RPBE//rev-vdW-DF2 run on H2O* + Cl* → HCl* + OH* on RuAl(110) (Al/Ru termination) finished: E_a relative to separately adsorbed reactants = 1.06 eV
r2SCAN+rVV10//rev-vdW-DF2 run on reaction Rh(C2H4)2(acac)* + O* → Rh(CH3C(O)CHC(CH2)O)(C2H4)2* + OH* on Rh(211) precovered with 7.9 O per nm², 1.78 nm² cell, acac: acetylacetonate (remark: the same calculation in rev-vdW-DF2 missed its lab check on clean surfaces' barriers; the surface itself rearranges; the layer rearranges into a higher form than its reference, and a lower one may exist; the barrier may be too high, as the path starts above the reactants' lowest state; the slab's lower magnetic state isn't used) finished: E_a relative to separately adsorbed reactants = 1.04 eV
RPBE//rev-vdW-DF2 run on HfBr4* + H* → HfBr3* + HBr* on HfN(100) (Hf/N termination) (remark: freeing the products takes more than this barrier; a reactant or product has no intact minimum) finished: E_a relative to separately adsorbed reactants = 3.28 eV
optB88-vdW//rev-vdW-DF2 run on surface reaction CH3CH2OH(ads) + Cl(ads) → CH3CH2O(ads) + HCl(ads) on Mo(110) bearing 8.0 preadsorbed Cl per nm², simulation cell of 1.12 nm² in the surface plane (remark: the same calculation in rev-vdW-DF2 missed its lab check on clean surfaces' barriers; the layer rearranges into a higher form than its reference, and a lower one may exist; the barrier may be too high, as the path starts above the reactants' lowest state) finished: E_a relative to separately adsorbed reactants = 1.41 eV
r2SCAN+rVV10//rev-vdW-DF2 run on the reaction TiI4* + SiI3* → TiI3* + SiI4* on Si-terminated C49-TiSi2(021) (axes a < c < b) (remark: the same calculation in rev-vdW-DF2 missed its lab check; the surface itself rearranges; an adsorbate has partly split; close to its periodic image, so may depend on the cell's size; further bonds break past the saddle; the top lies below the separated reactants or products) finished: E_a relative to separately adsorbed reactants = 0.69 eV
r2SCAN+rVV10//rev-vdW-DF2 run on surface reaction Ru(CO)5(ads) + O(ads) → Ru(CO)4(ads) + CO2(ads) on Ru(0001) bearing 5.0 preadsorbed O per nm², simulation cell of 1.59 nm² in the surface plane (remark: the same calculation in rev-vdW-DF2 missed its lab check on clean surfaces' barriers; a ligand is bound by another atom than usual; an adsorbed state may be short-lived; the barrier may be far too high, as the path may not begin at the reactant's lowest pose) finished: E_a relative to separately adsorbed reactants = 2.68 eV
RPBE//rev-vdW-DF2 run on the reaction HI* + O* → OH* + I* on Co/Si-terminated CoSi2(110) (remark: a lower minimum lies just before the saddle; the top lies below the separated reactants or products) finished: E_a relative to separately adsorbed reactants = -0.01 eV
optB88-vdW//rev-vdW-DF2 run on reaction CoCp2* + O* → Co(Cp)* + cyclo[CH(O)CHCHCHCH]* on Co(0001) (remark: the same calculation in rev-vdW-DF2 missed its lab check; only an estimate, as no saddle converged) finished: E_a relative to separately adsorbed reactants = 1.33 eV
r2SCAN+rVV10//rev-vdW-DF2 run on NH3* + I* -> NH2* + HI* on Al/Cu-terminated θ CuAl2 (101) (remark: the same calculation in rev-vdW-DF2 missed its lab check; only an estimate, as no saddle converged) finished: E_a relative to separately adsorbed reactants = 1.73 eV
RPBE//rev-vdW-DF2 run on reaction ZrCpCl2* + AlH3Cl* → ZrHCpCl2* + AlH2Cl* on Al-terminated D023-ZrAl3(110) finished: E_a relative to separately adsorbed reactants = 1.16 eV
rev-vdW-DF2 run on reaction ZrF4* + SiH3* → ZrF3* + SiH3F* on Si-terminated ZrSi2(021) (axes c < a < b) (remark: this method missed its lab check; the saddle is only one stage's, and another may be higher; DFT didn't follow the whole path) finished: E_a relative to separately adsorbed reactants = 1.36 eV
r2SCAN+rVV10//rev-vdW-DF2 run on the reaction Pt(CH3)2(cod)* + O* → Pt(CH3)2* + cyclo[CH(O)CH2CH2CHCHCH2CH2CH]* on Pt(111), cod: 1,5-cyclooctadiene (remark: the same calculation in rev-vdW-DF2 missed its lab check; only an estimate, as no saddle converged) finished: E_a relative to separately adsorbed reactants = 1.66 eV